* MoS2, sheet: WC electron affinity 4.29 eV
* InSb3Se3Te3, neutral tellurium antisite on the selenium site (TeSe) (site 2 of 3) in a sheet, 20 atoms per supercell: optB88-vdW electron affinity 4.81 eV
* Pb3SSeTe (I4mm), (110) surface, 9.3 Å film: GGA-PBEsol electron affinity 3.77 eV
* CdZnS2 (P3m1), (11-20) surface, 5.9 Å film: GGA-PBEsol electron affinity 3.83 eV
* thortveitite (scandium disilicate) (C2/m, No. 12), (110) surface plane, 5.1 Å slab: LDA electron affinity 3.69 eV
* Al2In3As4Sb (R3m, No. 160), (11-20) surface plane, 6.5 Å slab: PBE+D3 electron affinity 4.46 eV
* bismuth(III) sulfide (R-3m, No. 166), two-dimensional (2D) nanosheet, 3-layer stack: r2SCAN+D3(BJ) electron affinity 5.24 eV
* zinc selenide, (10-10) slab, approx. thickness 10 Å, Te instead of the outermost Se: GGA-PBE electron affinity 3.64 eV
* rhombohedral antimony triselenide (R-3m, No. 166), two-dimensional (2D) nanosheet, 3-layer stack: r2SCAN+rVV10 electron affinity 4.91 eV [expt.: Sb2Se3 (Pnma): electron affinity = 4.15 eV]
* ordered Ge0.8Si0.2 (C2/m, No. 12), (100) surface plane, slab thickness 11.5 Å, H-passivated: GGA-PBEsol electron affinity 3.64 eV
* tetragonal STO, (100) surface plane, 11.1 Å slab: GGA-PBE electron affinity 3.66 eV [expt.: SrTiO3 (Pm-3m): electron affinity = 3.9 eV]
* Ni2O3 (R-3c), (0001) surface, 8.8 Å film: r²SCAN electron affinity 4.88 eV
* PtHfS2Se2 (Pm, No. 6), two-dimensional (2D) nanosheet, number of layers: 1: r²SCAN (remark: doubtful) electron affinity 5.22 eV
* GaInS3 (R3c, No. 161), (11-20) surface plane, 6.4 Å slab: r2SCAN+D3(BJ) electron affinity 4.86 eV
* 2H-aluminum phosphide, (10-10) surface plane, 16.7 Å slab: HSE06@PBE electron affinity 3.59 eV
* TiZnAs2S8 (C2, No. 5), two-dimensional (2D) nanosheet, 2-layer stack: LDA electron affinity 5.75 eV